{"formula": "the product complex of the gas-phase protolysis WH2Cp2 + CH3SH → WH2(CH3S)Cp + CpH", "case": "singlet", "xc": "ωB97X-D3(BJ)", "H-C bond distance (bond that forms during the reaction) [Å]": 1.10, "Mayer bond order (MBO) of the H–C bond created during the reaction": 0.95}
{"formula": "transition state of the gas-phase protolysis Al(CH3CH(CH3)O)(CH3)I + HI → Al(CH3CH(CH3)O)I2 + CH4", "case": "on the singlet surface", "xc": "ωB97X-D3(BJ)", "r_H–C (forming bond) [Å]": 1.67, "Mayer bond order of the forming H-C bond": 0.18}
{"formula": "the transition state of the gas-phase protolysis MoHCp(CO)3 + HI → MoHI(CO)3 + CpH", "case": "singlet path", "xc": "ωB97X-D3(BJ)", "r_H–C (forming bond) [Å]": 1.20, "Mayer bond order of the forming H-C bond": 0.66}